Calculated properties

Compound	Symmetry	Case	Theory	Result
LaPtBC	P4/nmm	-	DFT (PBE)	ρ_calc 9.65 g/cm3; energy above the convex hull of competing phases 182 meV per atom; cohesive energy 6.48 eV atom⁻¹; DOS at the Fermi level 0.18 per eV per atom
Ac₃Th	No. 123	-	linear response in PBEsol	electron-phonon coupling strength 1.28
Bi2In2Te3Se2	R-3m	-	HSE06 with spin-orbit coupling	HSE06+SOC band gap 0.02 eV; E_inv (HSE06, negative for inverted bands) -0.02 eV
CsGaOI₂	No. 57	-	r2SCAN meta-GGA	net magnetization 0.0 μB/atom
Dion–Jacobson rubidium calcium tantalate	-	-	r2SCAN meta-GGA	net magnetization 0.0 μB/atom
hexagonal zirconium monophosphide	No. 194	-	PBEsol, quasi-harmonic to first order	direction-averaged linear CTE at 300 K from PBEsol 7.0 ×10⁻⁶ K⁻¹; DFT-PBEsol average linear TEC in the range 300–1000 K 7.8 ×10⁻⁶ K⁻¹; thermodynamic Gruneisen parameter γth from PBEsol at T = 300 K 1.50
ThB₂As₂Se₂	No. 66	temperature: 300, grain: 50	Boltzmann equation in PET-MAD, on a structure that the potential relaxed and DFT didn't	mean phonon thermal conductivity κph at 300 K from the Peierls-Boltzmann equation with a learned interatomic potential 4.64 W/(m·K); maximum directional lattice thermal conductivity κ_lat at T = 300 K (BTE with MLIP force constants) 6.23 W/(m·K); lowest directional lattice thermal conductivity at 300 K from the Boltzmann transport equation with a machine-learning interatomic potential 3.62 W/(m·K); anisotropy factor κ_lat(max)/κ_lat(min) at T = 300 K from the BTE with MLIP force constants 1.72; average isotopically pure lattice thermal conductivity at 300 K (BTE, machine-learning potential) 4.76 W/(m·K); mode-averaged relative phonon linewidth ⟨Γ/ω⟩ (MLFF + BTE, 300 K) 1.0 %
SrY₂Te₃Se₃	No. 59	-	r2SCAN+rVV10	net magnetization 0.0 μB/atom